Calculated properties

bare α-quartz SiO2(0001), closed by siloxane bridges, C atom (in C3H9Si; bonded to 3 H and Si; one of 3 alike) of the adsorbed product of the step SiMe3(NMe2) → SiMe3* + NMe2*, coverage 0.70 per nm² / HSE06 ΔSCF on r²SCAN+rVV10 geometries (remark: not checked against measurements; the product may have lower forms) / ΔBE(C 1s) vs. C bonded to 3 H and 1 Si in Me3SiNMe2(g): -0.12 eV